DFT results

At the r²SCAN level, the (001) facet of Y2RuZn4 in P4/nmm, no. 129 (terminated by a half-occupied layer of Y, with Y beneath) shows an outward displacement of the outermost Y atoms relative to the slab centre of -0.04 Å.
According to r²SCAN+rVV10, the (10-1) facet of C8H8Br2CoN2S2 in C2/c, no. 15 (Br-terminated, with 2 H beneath, from the bulk band edges) has an ionization energy of 6.05 eV.
According to r²SCAN+rVV10, a neutral Cd vacancy in MgCd4S5 in I-4 (Cd-rich) has a Δμ_tot of 0.0 μB.
According to r²SCAN, the (11-20) facet of Sc4Pt3Zn in R-3m, no. 166 (Sc4Pt3Zn-terminated, with Sc4Pt3Zn beneath) has a workfunction of 3.66 eV.
According to r²SCAN, the (-111) facet of Cu4NiSi2S7 in P1, no. 1 (S-terminated, with Cu and S beneath, from the bulk band edges) has an E_vac − E_CBM of 5.55 eV.
At the r²SCAN level, B on Ge's site next to interstitial Li in diamond-cubic Ge in Fd-3m shows a binding energy (positive means attraction) for B(Ge)^{1-} + Li(i)^{1+} → (B(Ge)–Li(i))^{0} of 0.30 eV.
At the r²SCAN+U level, the (001) surface of BiMnGaO5 in Pbam (ending in half a plane of Bi2O2 over MnO2) shows a calculated surface band gap of 1.08 eV.
At the r²SCAN with HSE06 band edges level, Dy vacancy in DyNbO4 in I41/a (in the growth that favours it most) (remark: further charges may be stable) shows a formation energy ΔE_f with the Fermi level at the center of the bandgap of 1.74 eV.
At the r²SCAN with HSE06 band edges level, V(O) in AgNb3O8 in Ibam, no. 72 (site 8j at 0.11 0.57 0) (remark: further charges may be stable) shows a free-to-bound emission linewidth at 300 K (hole capture in charge state 0) of 0.52 eV.
At the r²SCAN level, the (021) surface of YNiGa2 in Cmcm (ending in Y over Ga) shows a scalar surface stress ½ Tr f (positive if tensile) of 2.3 N/m.
According to r²SCAN, a chemically disordered alloy of Sc0.969Al0.031N in Fm-3m, no. 225 has a mean separation between nearest-neighbor scandium and nitrogen atoms of 2.25 Å and a mean separation between nearest-neighbor aluminum and nitrogen atoms of 2.18 Å.
At the r²SCAN level, the (101) surface of CaIrSi3 in I4mm (ending in half a plane of Ca over Si) shows a workfunction of 3.27 eV.
According to r²SCAN+U, the (10-11) facet of V3MoO6 in R3, no. 146 (O-terminated, with V, O and Mo beneath, from the bulk band edges) has an ionization energy of 4.91 eV.
According to r²SCAN, the (100) facet of KCuO2 in Cmcm, no. 63 (KCuO2-terminated, with KCuO2 beneath, from the bulk band edges) has an ionization energy of 4.46 eV.
According to r²SCAN+U, the (100) facet of DyMn2O5 in Pbam, no. 55 (O-terminated, with O and Dy beneath and, on the other side, terminated by 2 O, with Dy beneath) has a surface energy averaged over both terminations of 1.24 J m⁻² and a half the trace of the mean surface stress tensor (tensile positive) of -1.3 N/m.
According to r²SCAN with HSE06 band edges, Sc(i) in MgSc2S4 thiospinel (remark: further charges may be stable) has a number of unpaired electrons in the +3 charge state of 0.00, a number of unpaired electrons in the +2 charge state of 1, a number of unpaired electrons in the +1 charge state of 0.00 and a number of unpaired electrons in the 0 charge state of 1.
According to r²SCAN, the (001) facet of La2Y3Ni2 in C2/m, no. 12 (Y-terminated, with Ni beneath) has a γ_surf of 0.96 J m⁻².
At the r²SCAN with HSE06 band edges level, F(O) in BaMgO2 in P4/nmm, no. 129 (site 2c at 0.25 0.25 0.66) shows a charge-state transition level (1+/0) referenced to the VBM of 4.17 eV and a charge-state transition level (1+/0) under the CBM of 0.02 eV.
According to r²SCAN+rVV10 with HSE06 band edges, Sb(Se) in 2H-WSe2 (in the growth that favours it most) has a ΔE_f(q = 0) with the Fermi energy at the VBM of 1.58 eV and a ΔE_f(q = -1) with the Fermi energy at the VBM of 1.67 eV.
According to HSE06, a chemically disordered alloy of Cd0.25Mg0.75Se in P63mc, no. 186 has a calculated electronic band gap of 3.04 eV.
According to r²SCAN, the (110) facet of CeCr2Al20 in Fd-3m, no. 227 (CrAl-terminated, with 2 Al beneath) has a workfunction of 4.17 eV.
At the r²SCAN with HSE06 band edges level, P(N) in SrSi6N8 in Imm2, no. 44 (site 4c at 0.21 0 0.56, in the growth that favours it most) shows a formation energy ΔE_f with the Fermi level at the center of the bandgap of 1.79 eV.
According to DD-RSH-CAM, S vacancy in YPSe3S in P-1 (remark: further charges may be stable) has a charge-state transition level (1+/0) referenced to the VBM of 1.01 eV and a charge-state transition level (1+/0) under the CBM of 1.58 eV.
At the r²SCAN level, BaAl4Sb2O12 in I4/m, no. 87 shows a nearest-neighbour Al–O distance of 1.86 Å, a nearest-neighbour Sb–O distance of 1.95 Å and a nearest-neighbour Ba–O distance of 2.73 Å.